Computed values

F* on Si/Ti-terminated TiSi(210), axes b < c < a, 1.0 F atoms/nm², most stable site / rev-vdW-DF2 (remark: this method missed its lab check on pure metals) / adsorption energy of F referenced to gaseous HF minus ½ H2, negative if exothermic -1.50 eV
H-covered GaN(000-1) surface, reaction InCH3(g) → InCH3* (adsorption of a growth species), H on 3 of every 4 surface atoms, 1.05 nm² slab cell / RPBE//r2SCAN+rVV10 (remark: not checked against measurements) / adsorption energy (negative values indicate binding) -0.38 eV
one H2O molecule on free-standing graphene with a 16-atom hole (four rings, fused as in pyrene) whose 10 rim atoms each carry one F / HSE06-D3(BJ) on r2SCAN+rVV10 geometries (remark: r2SCAN+rVV10 missed its lab check on the few such cases measured) / physical adsorption energy (negative = energetically favorable) -0.192 eV
adsorbed N atom on NiAl(100) with Al termination, most favorable site, 1.5 N atoms nm⁻² / r2SCAN+rVV10 on rescaled rev-vdW-DF2 geometries (remark: the same calculation in rev-vdW-DF2 missed its lab check on pure metals; the clean slab may be magnetic) / ΔE_N = E(N*) + (3/2) E(H2, gas) − E(*) − E(NH3, gas) -0.61 eV
clean AlAs(001)-c(4×4)β, reaction GaCl(g) → GaCl* (adsorption of a growth species), 1.28 nm² cell / rev-vdW-DF2//r2SCAN+rVV10 (remark: not checked against measurements; a bond of the slab itself opens) / adsorption energy, negative when bound -0.78 eV
Cl_ad on the (10-11) face of Ru, most favorable site, 1.5 Cl atoms nm⁻² / BEEF-vdW on rescaled rev-vdW-DF2 geometries (remark: the same calculation in rev-vdW-DF2 missed its lab check on pure metals) / adsorption energy of Cl referenced to gaseous HCl minus ½ H2, negative if exothermic -1.61 eV
H-covered InN(0001) surface, reaction GaH(g) → GaH* (adsorption of a growth species), H on 3 of every 4 surface atoms, 1.30 nm² slab cell / r2SCAN+rVV10 (remark: not checked against measurements) / adsorption energy (negative values indicate binding) -2.64 eV
atomic B on the Si-terminated PtSi(011) surface, axes b < a < c, 1.3 B atoms/nm², most stable site / BEEF-vdW on rescaled rev-vdW-DF2 geometries (remark: the same calculation in rev-vdW-DF2 missed its lab check on pure metals; metastable, as a structure with a displaced host atom lies lower) / ΔE_B = E(B*) + (3/2) E(H2, gas) − E(*) − E(BH3, gas) 0.52 eV
clean (110)-oriented GaAs surface, reaction P2(g) → P2* (adsorption of a growth species), 1.35 nm² slab cell / rev-vdW-DF2//r2SCAN+rVV10 (remark: not checked against measurements) / adsorption energy (negative values indicate binding) -0.92 eV
B_ad on the (110) face of Nb, most favorable site, 1.6 B atoms nm⁻² / BEEF-vdW on rescaled rev-vdW-DF2 geometries (remark: the same calculation in rev-vdW-DF2 missed its lab check on pure metals) / ΔE_B = E(B*) + (3/2) E(H2, gas) − E(*) − E(BH3, gas) -0.69 eV
one He atom on free-standing graphene with a divacancy rebuilt as three pentagons and three heptagons / rev-vdW-DF2 on r2SCAN+rVV10 geometries (remark: r2SCAN+rVV10 missed its lab check on the few such cases measured) / physical adsorption energy (negative = energetically favorable) -0.022 eV
H-covered AlN(0001), reaction GaH(g) → GaH* (adsorption of a growth species), H on three top atoms in four, 1.00 nm² cell / ωB97M-V//r2SCAN+rVV10 (remark: not checked against measurements) / adsorption energy (negative values indicate binding) -2.61 eV
single Ar atom on free-standing monolayer 1H-WSe2 with two Se vacancies, one per face, as close together as possible / RPBE-D3(0) on r2SCAN+rVV10 geometries (remark: r2SCAN+rVV10 missed its lab check on the few such cases measured) / physical adsorption energy (negative = energetically favorable) -0.165 eV
P_ad on the (110) face of Mo, most favorable site, 1.8 P atoms nm⁻² / BEEF-vdW on rescaled rev-vdW-DF2 geometries (remark: the same calculation in rev-vdW-DF2 missed its lab check on pure metals) / ΔE_P = E(P*) + (3/2) E(H2, gas) − E(*) − E(PH3, gas) -2.34 eV